{"formula": "Ag3Co3Sb2", "sg": "P4mm", "xc": "optB88-vdW", "density of electronic states g(E) within roughly 0.4 eV on either side of the Fermi level [states/eV per atom]": 0.906, "spin polarization ratio near the Fermi energy [%]": -39.96, "highest spin moment of any atom [μ_B]": 1.460}
{"formula": "Ti2CN", "sg": "I41/amd", "case": "O_N, 1 in every 8 substituted", "xc": "r2SCAN", "cell length a [angstrom]": 4.279, "c [angstrom]": 8.609, "mean dopant-site bond length (CN = 6) [angstrom]": 2.209, "relative change in mean atomic volume [%]": 0.227}